Computed values

Within HISS, RbNaPb2As2 (11-20) (space group P3m1) (6.4 Å slab) is found to have a VBM depth below vacuum of 3.82 eV.

GaP (001) (space group P42/mnm) (7.7 Å slab) was studied in HSE, where its VBM depth below vacuum equals 5.98 eV. When GaP (F-43m) is measured, the ionisation energy is 6.01 eV.

The (010) surface of K2Ti2O5 (space group C2/m) (7.5 Å film) was studied in r2SCAN+D3(BJ)-ATM, where its VBM depth below vacuum equals 5.68 eV.

Within GGA-PBEsol, MgCu2SiS2Se2 (110) (space group Fmm2) (5.5 Å slab) is found to have a VBM depth below vacuum of 5.86 eV.

Al5P2As2Sb (010) (space group Cm) (4.0 Å slab) was studied in BEEF-vdW, where its VBM depth below vacuum equals 5.85 eV.

An ultrathin sheet of TeSe2 (space group C2) (layer count 3) was studied in rVV10, where its VBM depth below vacuum equals 5.18 eV.

CuMnBiSe3 (001) (space group P21/m) (16.5 Å slab) was studied in r2SCAN+rVV10 (remark: not the ground state), where its VBM depth below vacuum equals 5.30 eV.

Within HSE, a neutral O vacancy defect (v_O) (next to 1 Ge and 2 Pd) in a sheet of Pd2GeO6 (calculated in a cell of 27 atoms) (remark: doubtful) is found to have a VBM depth below vacuum of 8.14 eV.

Within TASK, a neutral Te vacancy defect (v_Te) (site 5 of 5) in a sheet of Sb4STe5 (calculated in a cell of 20 atoms) (remark: doubtful) is found to have a VBM depth below vacuum of 4.53 eV.

Within TM, BaPdO3 (10-10) (space group P63mc) (19.6 Å slab) is found to have a VBM depth below vacuum of 3.75 eV.

Within HSE03, alpha-Zr2N2S (11-20) (7.2 Å slab) is found to have a VBM depth below vacuum of 4.65 eV.

Within r²SCAN, the (100) surface of In5PAs2Sb2 (space group Imm2) (4.4 Å film) is found to have a VBM depth below vacuum of 5.24 eV.

Within HSE, Cs3AuGe4 (100) (space group Pmmn) (17.8 Å slab) is found to have a VBM depth below vacuum of 2.71 eV.

CsYbI3 (001) (space group Pnma) (4.2 Å slab) was studied in HSEsol (remark: 4f levels left out), where its VBM depth below vacuum equals 6.40 eV.

CrAsTe (100) (space group Pca21) (9.4 Å slab) was studied in DFT-LDA, where its VBM depth below vacuum equals 4.97 eV.

Within GGA-PBEsol, the (101) surface of AgAlSe2 (space group P42/m) (8.6 Å film) is found to have a VBM depth below vacuum of 5.82 eV.

Within HSE12s, SrCaSi (110) (space group F-43m) (5.2 Å slab) is found to have a VBM depth below vacuum of 2.96 eV.

Within r²SCAN, the (11-20) surface of RbScS2 (space group R-3m) (5.7 Å film) is found to have a VBM depth below vacuum of 4.30 eV.

InBiS2 (010) (space group C2/m) (7.4 Å slab) was studied in HISS (remark: doubtful: this k-mesh is coarse for a metal), where its VBM depth below vacuum equals 4.93 eV.

Cd2HgTe3 (100) (space group Pmn21) (9.2 Å slab) was studied in optB88-vdW, where its VBM depth below vacuum equals 5.28 eV.

Within vdW-DF-cx, Sn2Se3 (0001) (space group R-3c) (13.0 Å slab) is found to have a VBM depth below vacuum of 4.76 eV.

Sr2CaBN3 (110) (space group P4/mmm) (7.8 Å slab) was studied in HISS, where its VBM depth below vacuum equals 3.36 eV.

Pb5Sn2Se7 (010) (space group C2/m) (13.4 Å slab) was studied in MS0, where its VBM depth below vacuum equals 4.31 eV.

Within DFT-LDA, a sheet of ZrSnS3Se (space group Pmn21) (5 layers) (remark: doubtful) is found to have a VBM depth below vacuum of 6.41 eV.